Computed values

Crystal  Symmetry  System  Functional  Remark  Effective mass of electrons [m_0]
orthorhombic KCO2H  Cmcm  biaxial ε∥ = -1%, (100) plane  AM05  -  2.27
rhombohedral LuAsO3  R3m  -  optB88-vdW  -  0.91
orthorhombic CdZn4S2Se3  Imm2  biaxial ε∥ = -3%, (100) plane  GGA-PBEsol  -  0.12
Ba2Hg4Si3GeO14  Pm  -  r2SCAN meta-GGA  -  0.42
orthorhombic carbon diselenide  Pbcn  -  HSE06+D3  doubtful  1.25
monoclinic Li2HgSiS3Se  Cc  -  vdW-DF-C09  -  0.19
monoclinic Ga5AlSb4As2  Cm  -  r2SCAN meta-GGA  -  0.04
rhombohedral Pb2Cd2SnSe5  R3m  R3m ordering, 12% unlike pairs  r2SCAN meta-GGA  -  0.19
tetragonal CsK2AsO4  I-42m  +1% [110] uniaxial strain  GGA-PBEsol  -  0.43
CuGaSnSe4  I-4  -  HSE06 hybrid DFT  -  0.17
tetragonal AgBiSiSe4  I-4  -  GGA-PBEsol  -  0.42
orthorhombic carbon tetrabromide  Fdd2  -  rev-vdW-DF2  -  1.47
AgGaGeSe4  I-4  -  vdW-DF-C09  -  0.12
monoclinic LaY2Sc3O9  Cm  -  r2SCAN meta-GGA  -  1.09
rhombohedral Ba2AuSe2Br  R-3m  -  vdW-DF  -  0.52
monoclinic LiLa2TaO6  P21/c  -  HSE06 hybrid DFT  -  1.03
trigonal SnBr2O3S2  P3121  -  r2SCAN+D3(BJ)  -  1.31
CsNaMg2P2  P4mm  -  mTASK  -  0.47
tetragonal Rb2SrCdP2  P-4m2  -  WC  -  0.14
orthorhombic ordered Sn0.75Ge0.25O2  Pmmm  biaxial ε∥ = -1%, (010) plane  DFT-LDA  -  0.17
tetragonal NaAgTlPO4  I-4  -  DFT-LDA  -  0.62
rhombohedral Hf2Si5C7  R3m  -  r2SCAN meta-GGA  -  0.49
triclinic C10H5ClO3  P-1  -  rVV10  doubtful  7.23
SnO  Pmn21  -  HSE06+D3(BJ)  -  0.34
monoclinic HfZrMo4O16  C2  (001) biaxial strain, ε∥ = +1%, ε⊥ = 0  vdW-DF2  -  1.70
orthorhombic Pb4SnSe2Te3  Imm2  -  LAK  -  0.22
rhombohedral Na2MgCdF6  R3  -  r2SCAN meta-GGA  -  0.72
Xe  Im-3m  +1.2% shear strain between [001] and [110]  HSE06+D3  -  0.46
cubic silane  I-43m  biaxial ε∥ = -2.4%, (111) plane  r2SCAN+rVV10  doubtful  0.78
trigonal InGa2Al3As6  P3m1  -  GGA-PBEsol  -  0.07
Tl2NbSCl5  I4mm  -  BLYP  -  1.87
monoclinic H4MnO2Cl2  C2/m  +3% [001] uniaxial strain  mBJ  not the ground state; doubtful: the differences between the cells may be largely numerical noise or rounding  2.86